Simulation summary

Task: estimate the rev-vdW-DF2 result for the band of the antisymmetric C-H stretch of CH3 bonded to N (the 3rd highest in wavenumber of 3 such; one mode per cell) at the reacting site before the step O-H* + (O)2Hf(NEtMe)2* → (O)3Hf(NEtMe)* + HNEtMe (earlier: Hf(NEtMe)4 binds at O-H and loses NEtMe as HNEtMe, then the grafted group loses NEtMe as HNEtMe to another O-H) on amorphous SiO2 with a surface OH density of 4.1 nm⁻² (supercell cross-section 1.5 nm²) (remark: not checked against measurements; one small patch, and a learned potential made the glass).
Answer: out-of-plane IR intensity per cell 2.4 km/mol